Simulation summary

[MACE-MPA-0 (machine-learned potential)] tetragonal TiRh₅Zn₂ (No. 139): G_VRH = 78.45 GPa, Hill Young's modulus EH = 206.3 GPa, C11 = 272.8 GPa, C12 = 130.5 GPa, C13 = 160.7 GPa, C33 = 224.8 GPa
[Stillinger-Weber (force field)] monoclinic Cd₂Hg₄Zn₆Te₅Se₇ (No. 5): G_VRH = 24.18 GPa, Hill Young's modulus EH = 63.70 GPa, maximum phonon frequency at Γ (simulation cell) = 308.9 cm-1, energy of mixing ΔE_mix (reference states: CdHg₂Zn₃Se₆ and CdHg₂Zn₃Te₆, both in space group Pmm2) = 11.34 meV/atom, VRH Poisson's ratio = 0.317, longitudinal sound speed in the polycrystalline material = 3.712 km/s
[SevenNet-l3i5 (machine-learned potential)] Zn4Se3Te (I-42m): G_VRH = 19.41 GPa, Hill Young's modulus EH = 51.92 GPa, C11 = 68.72 GPa, C12 = 45.93 GPa, C13 = 45.76 GPa, C33 = 67.35 GPa
[PET-OMAD-S (machine-learned potential)] tetragonal YTi₂S₄I (No. 123): G_VRH = 27.64 GPa, Hill Young's modulus EH = 71.95 GPa, C11 = 160.6 GPa, C12 = 59.99 GPa, C13 = 17.93 GPa, C33 = 79.64 GPa
[MACE-MPA-0 (machine-learned potential)] tetragonal VNi₁₂Ga₃ (No. 123): G_VRH = 89.90 GPa, Hill Young's modulus EH = 232.1 GPa, C11 = 264.3 GPa, C12 = 146.8 GPa, C13 = 146.2 GPa, C33 = 259.0 GPa
[MACE-MPA-0+D3(BJ) (machine-learned potential)] orthorhombic K₂PtIBr₃ (No. 38): G_VRH = 7.25 GPa, Hill Young's modulus EH = 18.43 GPa, maximum phonon frequency at Γ (simulation cell) = 226.9 cm-1, energy of mixing ΔE_mix (reference states: K₂PtBr₄ and K₂PtI₄, both in space group P4/mmm) = -3.384 meV/atom, VRH Poisson's ratio = 0.272, longitudinal sound speed in the polycrystalline material = 2.326 km/s
[PET-OMat-S (machine-learned potential)] Ru2Te3 (R-3): G_VRH = 29.39 GPa, Hill Young's modulus EH = 75.59 GPa, C11 = 96.34 GPa, C12 = 40.20 GPa, C13 = 38.81 GPa, C33 = 101.3 GPa
[MACE-MPA-0 (machine-learned potential)] monoclinic In₅As₂Sb₃ (No. 12): G_VRH = 18.85 GPa, Hill Young's modulus EH = 50.18 GPa, VRH Poisson's ratio = 0.331, longitudinal sound speed in the polycrystalline material = 3.312 km/s, transverse elastic wave velocity in the polycrystal = 1.663 km/s, θD from the mean sound velocity = 186.2 K
[PET-MAD-S 1.6 (machine-learned potential)] cubic BeZn₃S₄ (No. 215): G_VRH = 42.43 GPa, Hill Young's modulus EH = 108.0 GPa, C11 = 115.4 GPa, C12 = 61.07 GPa, C44 = 57.24 GPa, maximum phonon frequency at Γ (simulation cell) = 509.9 cm-1
[SevenNet-0 (machine-learned potential)] Co3Si2Ge2 (Cm): G_VRH = 39.03 GPa, Hill Young's modulus EH = 107.0 GPa, maximum phonon frequency at Γ (simulation cell) = 350.9 cm-1, VRH Poisson's ratio = 0.370, longitudinal sound speed in the polycrystalline material = 5.312 km/s, transverse elastic wave velocity in the polycrystal = 2.409 km/s
[MACE-MPA-0 (machine-learned potential)] cubic NbMnCoGa (No. 216): G_VRH = 82.66 GPa, Hill Young's modulus EH = 214.2 GPa, C11 = 235.4 GPa, C12 = 144.6 GPa, C44 = 123.4 GPa, VRH Poisson's ratio = 0.296
[PET-OMat-S+D3(BJ) (machine-learned potential)] Sc6AlN7 (Immm): G_VRH = 159.2 GPa, Hill Young's modulus EH = 381.4 GPa, VRH Poisson's ratio = 0.198
[SevenNet-l3i5 (machine-learned potential)] orthorhombic NdIrInAlGa₃ (No. 69) (remark: not the ground state): G_VRH = 30.45 GPa, Hill Young's modulus EH = 81.89 GPa, maximum phonon frequency at Γ (simulation cell) = 290.2 cm-1, energy of mixing ΔE_mix (reference states: NdIrInGa₄ and NdIrInAl₄, both in space group P4/mmm) = -2.542 meV/atom, VRH Poisson's ratio = 0.345, longitudinal sound speed in the polycrystalline material = 3.974 km/s
[SevenNet-0+D3(BJ) (machine-learned potential)] Zn3Sb2O6 (P21/c): G_VRH = 16.85 GPa, Hill Young's modulus EH = 41.47 GPa, maximum phonon frequency at Γ (simulation cell) = 673.5 cm-1, VRH Poisson's ratio = 0.230, longitudinal sound speed in the polycrystalline material = 3.043 km/s, transverse elastic wave velocity in the polycrystal = 1.801 km/s
[GFN1-xTB (tight binding)] Al3BAs2P2 (Cm): G_VRH = 40.88 GPa, Hill Young's modulus EH = 105.1 GPa, maximum phonon frequency at Γ (simulation cell) = 541.2 cm-1, energy of mixing ΔE_mix (reference states: Al₃BAs₄ and Al₃BP₄, both in space group Cm) = -73.78 meV/atom, VRH Poisson's ratio = 0.286, HV (empirical estimate) = 6.173 GPa
[PET-OMat-S (machine-learned potential)] trigonal HgBiAs (No. 156) (remark: doubtful: it relaxed to a cell whose proportions differ from the given one's by over 8%): G_VRH = 9.64 GPa, Hill Young's modulus EH = 25.81 GPa, C11 = 49.89 GPa, C12 = 18.87 GPa, C13 = 18.95 GPa, C33 = 32.19 GPa
[PET-OMat-S (machine-learned potential)] tetragonal Sc₃Zn₂In (No. 123): G_VRH = 37.62 GPa, Hill Young's modulus EH = 95.93 GPa, C11 = 96.06 GPa, C12 = 55.50 GPa, C13 = 61.60 GPa, C33 = 90.16 GPa
[MACE-MPA-0 (machine-learned potential)] rhombohedral SrMg₂Ag₂Sn₂ (No. 166): G_VRH = 17.71 GPa, Hill Young's modulus EH = 45.95 GPa, C11 = 77.45 GPa, C12 = 27.83 GPa, C13 = 17.79 GPa, C33 = 62.62 GPa
[SG4] trigonal YLuN₂ (No. 164): G_VRH = 138.7 GPa, Hill Young's modulus EH = 329.6 GPa, C11 = 358.3 GPa, C12 = 82.63 GPa, C13 = 86.54 GPa
[PET-OMAD-S (machine-learned potential)] hexagonal Zr₆GaBi₂ (No. 189): G_VRH = 45.03 GPa, Hill Young's modulus EH = 117.5 GPa, C11 = 163.2 GPa, C12 = 77.27 GPa, C13 = 77.31 GPa, C33 = 122.5 GPa
[MACE-MPA-0 (machine-learned potential)] RuSn3Pb5 (Amm2): G_VRH = 9.01 GPa, Hill Young's modulus EH = 25.34 GPa, maximum phonon frequency at Γ (simulation cell) = 136.8 cm-1, VRH Poisson's ratio = 0.406, longitudinal sound speed in the polycrystalline material = 2.400 km/s, transverse elastic wave velocity in the polycrystal = 0.955 km/s
[MACE-MPA-0 (machine-learned potential)] Hf3TiS8 (R-3m): G_VRH = 29.62 GPa, Hill Young's modulus EH = 74.23 GPa, maximum phonon frequency at Γ (simulation cell) = 333.4 cm-1, energy of mixing ΔE_mix (reference states: TiS₂ and HfS₂, both in space group Fd3̄m) = 4.186 meV/atom, VRH Poisson's ratio = 0.253, longitudinal sound speed in the polycrystalline material = 4.170 km/s
[r²SCAN] cubic TiAuTl (No. 216): G_VRH = 34.68 GPa, Hill Young's modulus EH = 94.22 GPa, C11 = 142.5 GPa, C12 = 95.02 GPa, C44 = 44.70 GPa, VRH Poisson's ratio = 0.358
[SevenNet-l3i5 (machine-learned potential)] CrPdAgAu (Pmmm): G_VRH = 36.88 GPa, Hill Young's modulus EH = 100.6 GPa, energy of mixing ΔE_mix (reference states: CrPdAu₂ and CrPdAg₂, both in space group P4/mmm) = -19.87 meV/atom, VRH Poisson's ratio = 0.364, longitudinal sound speed in the polycrystalline material = 3.887 km/s, transverse elastic wave velocity in the polycrystal = 1.798 km/s
[PET-MAD-S 1.6 (machine-learned potential)] orthorhombic SrMgPd (No. 62): G_VRH = 21.02 GPa, Hill Young's modulus EH = 54.21 GPa, VRH Poisson's ratio = 0.290, longitudinal sound speed in the polycrystalline material = 3.831 km/s, transverse elastic wave velocity in the polycrystal = 2.085 km/s, θD from the mean sound velocity = 236.8 K
[GGA-PBEsol] cubic TiRhAs (No. 216): G_VRH = 60.06 GPa, Hill Young's modulus EH = 161.5 GPa, C11 = 230.0 GPa, C12 = 145.1 GPa, C44 = 75.79 GPa, VRH Poisson's ratio = 0.345
[MACE-MPA-0 (machine-learned potential)] monoclinic Ga₄Al₆P₂Sb₃As₅ (No. 5): G_VRH = 32.32 GPa, Hill Young's modulus EH = 83.55 GPa, maximum phonon frequency at Γ (simulation cell) = 375.3 cm-1, energy of mixing ΔE_mix (reference states: Ga₂Al₃PAs₄ and Ga₂Al₃PSb₄, both in space group Imm2) = 16.04 meV/atom, VRH Poisson's ratio = 0.292, HV (empirical estimate) = 4.881 GPa
[SevenNet-l3i5 (machine-learned potential)] LaYAgCu (P4mm): G_VRH = 18.05 GPa, Hill Young's modulus EH = 49.09 GPa, C11 = 74.73 GPa, C12 = 44.40 GPa, C13 = 50.68 GPa, C33 = 88.88 GPa
[MACE-MPA-0 (machine-learned potential)] monoclinic CaSn₄O₉ (No. 5): G_VRH = 23.44 GPa, Hill Young's modulus EH = 64.22 GPa, maximum phonon frequency at Γ (simulation cell) = 731.0 cm-1, VRH Poisson's ratio = 0.370, longitudinal sound speed in the polycrystalline material = 4.736 km/s, transverse elastic wave velocity in the polycrystal = 2.150 km/s
[PET-OMat-S (machine-learned potential)] monoclinic BeZnCd₈S₄Te₆ (No. 6): G_VRH = 16.27 GPa, Hill Young's modulus EH = 43.22 GPa, maximum phonon frequency at Γ (simulation cell) = 539.8 cm-1, energy of mixing ΔE_mix (reference states: BeCd₄S₂Te₃ and ZnCd₄S₂Te₃, both in space group R3m) = -1.432 meV/atom, VRH Poisson's ratio = 0.328, longitudinal sound speed in the polycrystalline material = 3.508 km/s
[SevenNet-l3i5 (machine-learned potential)] monoclinic CaAg₃Ga₃ (No. 11): G_VRH = 13.86 GPa, Hill Young's modulus EH = 38.76 GPa, VRH Poisson's ratio = 0.398, longitudinal sound speed in the polycrystalline material = 3.428 km/s, transverse elastic wave velocity in the polycrystal = 1.409 km/s, θD from the mean sound velocity = 176.5 K
[PET-OMat-S (machine-learned potential)] CdZn2STeSe (I212121): G_VRH = 21.94 GPa, Hill Young's modulus EH = 58.03 GPa, maximum phonon frequency at Γ (simulation cell) = 262.0 cm-1, energy of mixing ΔE_mix (reference states: CdZn₂STe₂ and CdZn₂SSe₂, both in space group C222) = 10.66 meV/atom, VRH Poisson's ratio = 0.322, longitudinal sound speed in the polycrystalline material = 3.844 km/s